CsRbK4Br6 (C2/m) by r2SCAN+rVV10 → average electron effective mass 0.39 m_0
aluminum orthovanadate (Fd-3m) by TM → average electron effective mass 2.83 m_0